We ran DFT-r2SCAN on a Ga atom (bonded to 4 O at 1.81 to 1.92 Å) in amorphous InGaZnO4 of low density (5.24 g/cm³) (defect-free, quenched sample 3) (remark: such values missed their lab check; a learned potential made the glass) and found that its ⁷¹Ga QCC (C_Q) is 25.9 MHz and its η_Q is 0.54.

We ran DFT-r2SCAN on a Ga atom (bonded to 4 O; to 5 O without the defect; 2.25 Å from the defect) at an O vacancy (charge 0; the missing O was bonded to 2 Ga and 1 Zn; nearest metals Zn at 1.5 Å, Ga at 1.6 Å, Ga at 2.3 Å, Ga at 2.5 Å and Ga at 3.4 Å) in amorphous multicomponent oxide with In, Ga and Zn cations in a mole ratio of 2:1:1 (remark: such values missed their lab check; a learned potential made the glass) and found that its ⁷¹Ga QCC (C_Q) is 23.6 MHz and its η_Q is 0.56.